## an O vacancy with added 2 H near the interface of SiO2 on Si0.75Ge0.25(001) strained to Si, 0.3 Å into the Si0.75Ge0.25 from interface 1
r2SCAN results
remark: one site in one model; one charge is only metastable; the same calculation in HSE06 missed its lab check
E<sub>t</sub> − E<sub>v</sub> (+2/0), Si<sub>0.75</sub>Ge<sub>0.25</sub>: -1.02 eV
E<sub>t</sub> − E<sub>v</sub> (+1/0), Si<sub>0.75</sub>Ge<sub>0.25</sub>: -2.28 eV

## interstitial Ge near the interface of HfO2/SiO2 on Si0.75Ge0.25(001) strained to Si, 7.0 Å into the Si0.75Ge0.25 from interface 4, the lower (001) face of Si0.75Ge0.25 against SiO2, bonded to 2 Ge + 4 Si at charge +2, bonded to 3 Si at charge -2
TASK results
remark: one site in one model; one charge is only metastable; the same calculation in HSE06 missed its lab check
E<sub>t</sub> − E<sub>v</sub> (+1/0), Si<sub>0.75</sub>Ge<sub>0.25</sub>: -0.12 eV